Computed values

compound	case	theory	remark	result
amorphous InGaZnO4 with 6.9 OH per nm²	band of the antisymmetric C-H stretch of CH2 bonded to C and N (2 modes per cell) at the reacting site before the step O-H* + O-SiH2(NEt2)* → (O)2SiH2* + HNEt2 (earlier: SiH2(NEt2)2 binds at O-H and loses NEt2 as HNEt2), 1.2 nm² cell	r2SCAN+rVV10	such values missed their lab check in r2SCAN+rVV10; one small patch, and a learned potential made the glass	harmonic band position averaged over modes with intensities as weights 3040 cm-1; anharmonic wavenumber estimated from a Morse potential 2910 cm-1; harmonic frequency of the deuterated isotopologue (D replacing H) 2253 cm-1
α-cristobalite SiO2(101) with 4.9 single silanols per nm²	band of the antisymmetric Si-O stretch of O bonded to two Si (one mode per cell) at the reacting site before the step O-SiMe3* + ZnEt2 → O-ZnEt* + SiMe3Et (earlier: SiMe3(NMe2) binds at O-H and loses NMe2 as HNMe2), 1.6 nm² cell	rev-vdW-DF2	such values missed their lab check in r2SCAN+rVV10	harmonic frequency 1042 cm-1